Computed values

Within optPBE-vdW, neutral antisite Sn on the Zn sublattice in TiNbZnSn in Pmmm (supercell size: 32 atoms, reference: pure elements) (remark: doubtful: it includes the strain energy of another functional's geometry) is found to have a formation energy of 1.00 eV.
The (001) surface of VCoSi in Pnma (10.1 Å film) was studied in r2SCAN, where its ⟨dNN⟩ equals 2.314 Å, its separation of the film's two opposite outermost atomic planes equals 8.720 Å and its min. internuclear distance equals 2.220 Å.